1. Sr3In4Ge2 in C2/m, monoclinic, (110) facet, 17.2 Å film: HSE06 work function 3.42 eV
2. Rh2Ni3 in Immm, (001) surface, 6.4 Å film: r2SCAN+rVV10 work function 4.58 eV
3. Sc4WRu5 in P4/mmm, tetragonal, (101) facet, 12.3 Å film: r2SCAN+SOC work function 3.44 eV
4. La8Ge5Sn in I-4, tetragonal, neutral Sn-on-Ge antisite (SnGe) (site 1 of 2), 28-atom cell, from the pure elements: r2SCAN+D3(BJ)-ATM+SOC (remark: doubtful: it includes the strain energy of another functional's geometry) formation energy 0.18 eV
5. zinc-blende AlSb, substitutional Fe impurity at the Al site (FeAl), 1 in 27: r2SCAN+rVV10 net spin moment of the cell 5 μB, largest spin moment on one atom 3.620 μB
6. Cs4RbKSb2 in P-6m2, hexagonal, neutral Sb vacancy defect (VSb) (next to 8 Cs and 3 Rb), 32-atom cell: r2SCAN mean outward shift of the defect site's first shell of neighbours 0.185 Å, largest shift of a host atom 0.381 Å
7. Sr2MnTe2F2 in P-4m2, neutral Sr-on-Mn antisite, 28-atom cell: r2SCAN net spin moment of the cell 5 μB, largest spin moment on one atom 4.438 μB
8. Cu2SiSe4 in I-42m, tetragonal: vdW-DF3-opt1 density of states within about 0.2 eV of the Fermi level 0.791 states/eV per atom
9. Mg2Ir5B2As in P4/mbm, tetragonal, substitutional Ga impurity at the B site (GaB), 1 in 12: r2SCAN+SOC density of states within about 0.4 eV of the Fermi level 0.277 states/eV per atom
10. MgZnAl in P-62m, hexagonal: HSE06 density of states within about 0.4 eV of the Fermi level 0.294 states/eV per atom
11. Hf2SiGe in P4/mmm, tetragonal: sX-LDA (remark: doubtful: it includes the strain energy of another functional's geometry) energy of mixing from HfSi and HfGe in the Fm-3m structure 3.219 meV/atom
12. Hf3ZrPd2 in P4mm, neutral Zr-on-Hf antisite (next to 9 Hf and 5 Pd), 24-atom cell, from the pure elements: AM05 (remark: doubtful: it includes the strain energy of another functional's geometry) formation energy 0.02 eV